DFT results

| Crystal | Space group | Case | Method | Density of states within about 0.4 eV of the Fermi level [states/eV per atom] |
|---|---|---|---|---|
| rhombohedral Cu5 Rh3 | R-3m, rhombohedral | N(i)×, 32-atom cell | HSE06 | 0.519 |
| Ta2Si | I4/mcm | Pd substituting for Si, 1 in 8 | r2SCAN+rVV10+SOC | 0.526 |